First-principles data

- a-GaZnO (Ga:Zn = 1:1), O atom (bonded to 2 Ga and 1 Zn; 4.00 Å from the defect) at interstitial H (charge -1; as a hydroxyl; nearest metals Zn at 2.4 Å, Zn at 2.5 Å, Ga at 2.6 Å, Zn at 2.7 Å and Ga at 2.9 Å): r2SCAN (remark: such values missed their lab check; a learned potential made the glass; metals trap two of the electrons) ¹⁷O quadrupole coupling constant (C_Q) 4.85 MHz, quadrupolar asymmetry parameter η_Q 0.39
- amorphous In-Ga oxide (In:Ga = 1:5), O atom (bonded to 1 In and 3 Ga at 1.84 to 2.25 Å), defect-free, quenched sample 4: r2SCAN (remark: such values missed their lab check; a learned potential made the glass) ¹⁷O quadrupole coupling constant (C_Q) 2.16 MHz, quadrupolar asymmetry parameter η_Q 0.38
- amorphous In-Ga-Zn-O (In:Ga:Zn = 3:2:1), O atom (bonded to 3 In and 1 Ga; 2.86 Å from the defect) at an O vacancy holding one H (charge -1; as H on metal; the missing O was bonded to 2 In and 1 Ga; nearest metals Ga at 1.7 Å, In at 1.8 Å, In at 2.2 Å, Ga at 3.1 Å and Ga at 3.4 Å): LAK on r2SCAN geometries (remark: such values missed their lab check; a learned potential made the glass; it may ionize in a larger cell; metals trap two of the electrons, and in HSE06 such forms are almost never as stable as charge +1) ¹⁷O quadrupole coupling constant (C_Q) -1.00 MHz
- amorphous In-Ga oxide (In:Ga = 1:1), O atom (bonded to 1 In and 2 Ga; 3.38 Å from the defect) at interstitial H (charge +1; as a hydroxyl; nearest metals In at 2.5 Å, In at 2.6 Å, In at 2.7 Å, Ga at 2.8 Å and Ga at 2.8 Å): r2SCAN (remark: such values missed their lab check; a learned potential made the glass; includes a lasting rearrangement of the glass) ¹⁷O quadrupole coupling constant (C_Q) 6.88 MHz, quadrupolar asymmetry parameter η_Q 0.22